DFT results

compound & symmetry & case & lab value & theory & result \\
\hline
FrPb₂Cl₅ & I4/mcm, No. 140 & - & - & r2SCAN+rVV10 shifted to the HSE06 gap & refractive index in the long-wavelength limit 2.00; electronic dielectric constant 4.00; index of refraction n for 589 nm light 2.06; optical anisotropy Δn in the long-wavelength limit 0.064; birefringence Δn at 589 nm 0.075; Abbe value 23 \\
MgV2O4 & I41/a & - & - & r2SCAN+U & mean V spin moment together with the spin it induces in its surroundings 2 μ_B \\
Na₃(NO₃)(SO₄)·H₂O & P2₁/m, No. 11 & - & refractive index 1.481 (darapskite, at 589 nm, single listed index) & r2SCAN+rVV10 shifted to the HSE06 gap & n_b(589 nm) 1.43; n(589 nm) at 28° from c 1.55; principal refractive index at 589 nm (15° from a) 1.55 \\
TlIn2NpI6 & R3 & - & - & r2SCAN+rVV10 & modulus of the Np atomic spin moment with SO coupling 3.71 μ_B; net spin moment with SOC 3.88 μB per formula unit \\
Pt₂Bi₂Te & P2₁/m, No. 11 & - & - & r2SCAN+rVV10 & ratio of absorption cross-section to particle volume for a small sphere suspended in water at wavelengths of 400 to 700 nm 14 μm²/μm³; ratio of absorption cross-section to particle volume for a small sphere suspended in water at wavelengths of 700 to 1350 nm 4.6 μm²/μm³ \\
CuGa₂AsSe₂ & I4̄m2, No. 119 & - & - & GW (G0W0 from HSE06) & Z_VBM 0.76; Z_CBM 0.80 \\
CaBi₂O(PO₄)₂ & Pnma, No. 62 & - & - & HSE & calculated band gap E_g 3.87 eV \\
ordered GdBeGe₀.₅Si₀.₅ & P6̄m2, No. 187 & 155Gd Mössbauer effect & - & r²SCAN & gadolinium isomer shift δ_IS (rel. to source in SmPd₃ matrix) 0.52 mm/s; Gd quadrupole interaction eQV_zz 0.33 mm/s; V_zz(Gd) 0.75 ×10²¹ V/m²; quadrupole asymmetry parameter for gadolinium 0.00 \\
CaYMg6 & Amm2 & - & - & r²SCAN & single-crystal elastic constant C44 13.3 GPa; single-crystal elastic constant C55 19.1 GPa; single-crystal elastic constant C66 23.9 GPa \\
CsGdTe₄ & P4/nbm, No. 125 & - & - & r2SCAN+rVV10 & modulus of elasticity in shear 17.9 GPa; Young's modulus 44.9 GPa; Poisson's coefficient ν 0.25; density ρ 5.96 g/cm³; B 29.2 GPa; universal elastic anisotropy (A_U) 1.2 \\
BaAuSF & Cmme & - & - & r²SCAN & Ba 5p orbital occupancy per atom 6.0; barium 5p band centre (filled states only, valence band top at zero) -12.74 eV; Au 5d orbital occupancy per atom 9.6; gold 5d band centre (filled states only, valence band top at zero) -3.69 eV; S 3p orbital occupancy per atom 5.0; sulfur 3p band centre (filled states only, valence band top at zero) -2.98 eV \\
AgCoRhF₆ & P312, No. 149 & - & - & r2SCAN+U & formation energy per atom -1.85 eV/atom \\
Ca₂HfTaN₄ & P2/m, No. 10 & - & - & r²SCAN & ⟨q_Bader⟩(Ca) 1.39 e; ⟨q_Bader⟩(Hf) 2.30 e; ⟨q_Bader⟩(Ta) 2.39 e; ⟨q_Bader⟩(N) -1.86 e \\
KPrS2 & R-3m & - & - & r2SCAN+rVV10 & K 3p orbital occupancy per atom 6.0; potassium 3p band centre (filled states only, valence band top at zero) -12.53 eV; Pr 5d orbital occupancy per atom 1.8; S 3p orbital occupancy per atom 4.9; sulfur 3p band centre (filled states only, valence band top at zero) -1.19 eV \\
ZrCu₃Zn₉ & C2/m, No. 12 & - & - & r²SCAN & colour parameter L* 78; CIELAB a* (+ red, − green) 3; colour coordinate b* 2; chroma in the CIE L*a*b* colour space 4 \\
KGe₂V₃O₉ & P6₃/mmc, No. 194 & - & - & r2SCAN+U & K 3p orbital occupancy per atom 6.0; potassium 3p band centre (filled states only, valence band top at zero) -13.42 eV; Ge 4s orbital occupancy per atom 0.5; germanium 4s band centre (filled states only, valence band top at zero) -9.54 eV; Ge 4p orbital occupancy per atom 1.0; germanium 4p band centre (filled states only, valence band top at zero) -6.50 eV \\